| compound | space group | system | functional | result |
|---|---|---|---|---|
| monoclinic CdTlCsTe₃ | Cc | - | r2SCAN+rVV10 | density ρ 5.65 g/cc; decomposition energy ΔE_d (compound minus competing phases) 28 meV per atom; cohesive energy 2.63 eV atom⁻¹ |
| hexagonal Rh₂Al₄O₉ | P6₃/mcm | - | HSE06 | calculated electronic band gap 4.15 eV |
| tetragonal Sn₂Ru₂La(211) | P4/nmm | - | r2SCAN | surface energy per unit area 1.21 J m-2 |
| trigonal Nb₅Zr | P-3m1 | compare: elements | PBEsol | DFT energy gap at the PBEsol level 0.00 eV |
| β-As2Te3 | R-3m | (0001) surface | r2SCAN+rVV10 | valence band maximum below the vacuum level 4.99 eV |
| AlGe2As | Pmm2 | - | r2SCAN | density ρ 4.47 g/cc; decomposition energy ΔE_d (compound minus competing phases) 32 meV per atom; cohesive energy 3.84 eV atom⁻¹ |
| tetragonal SnTh₂N₂ | I4/mmm | - | r2SCAN+rVV10, from the Fermi surface | mean free-carrier plasma frequency ω_pl 4.14 eV |
| SnC2 | Pa-3 | - | PBEsol | magnetic moment 0.00 μ_B/atom |
| orthorhombic HgCs₂SiSe₄ | Fddd | - | HSE06 | calculated smallest direct band-gap energy E_g,dir 2.78 eV |
| orthorhombic NiCoFeMnB₄ | Pmm2 | - | r2SCAN | shear modulus 160 GPa; Young's modulus 400 GPa |
| tetragonal Ti₂LuLaO₅S₂ | I4mm | - | HSE06 | calculated smallest direct band-gap energy E_g,dir 1.85 eV; calculated E_g (with SOC) 1.76 eV |
| orthorhombic PtCo₂ | Immm | - | r2SCAN | maximum local moment m_max 2.09 μ_B; spontaneous magnetization 1.35 T; abs((N_↑ − N_↓)/(N_↑ + N_↓)) at E_F 72 %; energy of the lowest non-ferromagnetic order relative to the ferromagnetic state 122 meV per magnetic atom |